## 4H-SiC in P63mc, F on C's site next to Mg on Si's site, 4H polytype, charge 0, spin 1/2, on the hexagonal site of C and the quasi-cubic site of Si, about C1 symmetry
DFT-HSE06 results
remark: this charge is never the stable one
net spin on all the C atoms: 0.23 electrons
net spin on all the F atoms: 0.11 electrons
net spin on all the Mg atoms: 0.03 electrons
net spin on all the Si atoms: 0.63 electrons

## the gas-phase dissociative ionization e⁻ + Pt(CO)3 → Pt(CO)2⁺ + CO + 2 e⁻
CCSD(T)//ωB97X-D3(BJ) results
remark: not checked against measurements
thermochemical threshold energy at 0 K: 9.87 eV

## (Al_MoV_S) pair in suspended monolayer 2H-MoS2
DFT-HSE06 results
remark: such values missed their lab check
transition level above valence band (+1/0): 0.26 eV
transition level below conduction band (+1/0): 1.96 eV
transition level relative to the vacuum level (+1/0): -6.12 eV
transition level above valence band (0/-1): 1.14 eV
transition level below conduction band (0/-1): 1.08 eV
transition level relative to the vacuum level (0/-1): -5.24 eV

## tetragonal SrTiO3 in I4/mcm, Mg on Ti's site next to a vacancy of O, charge +1, spin 1/2, on the O site with 4 Sr and 2 Ti at a mean 2.49 Å, about C1 symmetry, nucleus: Mg with 5 O at 1.94 to 2.01 Å, part of the defect, 4.21 Å from the atom with the most spin
PBEsol on HSE06 geometries results
remark: this charge is never the stable one; some of the distortion may be the host's own; the isotropic part lacks core polarization
isotropic ²⁵Mg hyperfine coupling a: 0.00 MHz
axial ²⁵Mg hyperfine coupling b (A∥ = a + 2b): -0.04 MHz